Simulation summary

formula, space group, case, method, result
Ba3Ca, P-6m2, -, HISS, N(E) within ~0.2 eV of EF 1.220 states/eV per atom
LaPtSn2Si, I4mm, -, MS1, N(E) within ~0.2 eV of EF 0.273 states/eV per atom
InCuAgSc, F-43m, (001)-plane biaxial strain: -2%, LDA, N(E) within ~0.2 eV of EF 0.390 states/eV per atom; avg. Fermi velocity vF 5.844 10⁵ m/s
Ni2BaP2, I4/mmm, -, AM05, N(E) within ~0.2 eV of EF 0.718 states/eV per atom
Mg2RuCd, Imm2, on the lattice of Mg2RuIn, WC, N(E) within ~0.2 eV of EF 0.554 states/eV per atom; avg. Fermi velocity vF 4.439 10⁵ m/s
SnNiPd, P42/mmc, in the CuNiSn lattice, PBEsol, N(E) within ~0.2 eV of EF 0.526 states/eV per atom; maximum spin magnetic moment on a single atom 0.000 μ_B
Ti3Fe2Ga, P4/mmm, -, MS-B86bl, N(E) within ~0.2 eV of EF 0.493 states/eV per atom
PdTiGe, P-62m, under uniaxial strain of +0.5% in the [11-20] direction, PBEsol, N(E) within ~0.2 eV of EF 0.541 states/eV per atom; energy difference ΔE with respect to the unstrained lattice 0.126 meV/atom; tension-positive uniaxial stress 0.773 GPa
GaMg3La4, R-3m, under an applied pressure of 2 GPa, r2SCAN+SOC, N(E) within ~0.2 eV of EF 0.978 states/eV per atom
CuRhZr4, Cmmm, -, HSE06, N(E) within ~0.2 eV of EF 0.438 states/eV per atom
MoWNb2, Fm-3m, -, SCAN, N(E) within ~0.2 eV of EF 0.564 states/eV per atom; avg. Fermi velocity vF 8.357 10⁵ m/s
CrB4, Immm, -, LDA, N(E) within ~0.2 eV of EF 0.111 states/eV per atom
HfScN2, R-3m, -, HSE06, N(E) within ~0.2 eV of EF 0.190 states/eV per atom; avg. Fermi velocity vF 9.958 10⁵ m/s
Mo3Nb5, P4/mmm, -, r2SCAN+SOC, N(E) within ~0.2 eV of EF 0.815 states/eV per atom
Cd2Fe, Cmcm, -, HSE06, N(E) within ~0.2 eV of EF 0.349 states/eV per atom; spin polarisation in the vicinity of the Fermi level -23.59 %; maximum spin magnetic moment on a single atom 3.168 μ_B
Au7Ni, Fm-3m, -, LDA, N(E) within ~0.2 eV of EF 0.394 states/eV per atom
Ru2LiB2, P4/mbm, -, r2SCAN, N(E) within ~0.2 eV of EF 0.397 states/eV per atom
Nb2WMo3, Cmm2, -, r2SCAN, "N(E) within ~0.2 eV of EF 0.543 states/eV per atom; Drude ħω_p (rms average over x, y and z) 6.726 eV; direction-averaged resistivity scaling figure of merit (ρ0λ) 8.541 10⁻¹⁶ Ω m²"
Pt2Ta5, I4/mmm, -, SOGGA, N(E) within ~0.2 eV of EF 0.843 states/eV per atom
RhTa5, P4/mmm, -, r2SCAN, N(E) within ~0.2 eV of EF 0.769 states/eV per atom
NbTa2Ge2, P4/mbm, -, MS-PBEl, N(E) within ~0.2 eV of EF 0.550 states/eV per atom
Ta3TiVN5, P3m1, -, LDA, N(E) within ~0.2 eV of EF 0.306 states/eV per atom
HfPd2Cu, I4/mmm, -, rev-vdW-DF2, N(E) within ~0.2 eV of EF 0.379 states/eV per atom; avg. Fermi velocity vF 5.384 10⁵ m/s
PtPdSr2, R3m, -, r2SCAN, N(E) within ~0.2 eV of EF 0.684 states/eV per atom; avg. Fermi velocity vF 2.362 10⁵ m/s
ZnTi5, P-6m2, -, PBEsol, N(E) within ~0.2 eV of EF 0.984 states/eV per atom; Voigt–Reuss–Hill shear modulus 19.99 GPa; polycrystalline Young's modulus (Hill) 56.60 GPa; C11 142.8 GPa; C12 103.2 GPa; C13 78.67 GPa
Ag5Eu, F-43m, -, PBEsol+U, N(E) within ~0.2 eV of EF 0.479 states/eV per atom; spin polarisation in the vicinity of the Fermi level 26.30 %; maximum spin magnetic moment on a single atom 6.755 μ_B
CoIrZrMg, F-43m, -, r2SCAN+SOC, N(E) within ~0.2 eV of EF 0.255 states/eV per atom
Li4Cu, I4/mmm, -, r2SCAN+SOC, N(E) within ~0.2 eV of EF 0.383 states/eV per atom
CoZr2, I4/mcm, -, r2SCAN, N(E) within ~0.2 eV of EF 1.043 states/eV per atom
TaYB4, P6/mmm, -, SCAN, N(E) within ~0.2 eV of EF 0.146 states/eV per atom
Zn4PdCu2, I4/mmm, -, WC+SOC, N(E) within ~0.2 eV of EF 0.259 states/eV per atom
Nb2Ta3CN4, P-6m2, -, r2SCAN-L, N(E) within ~0.2 eV of EF 0.300 states/eV per atom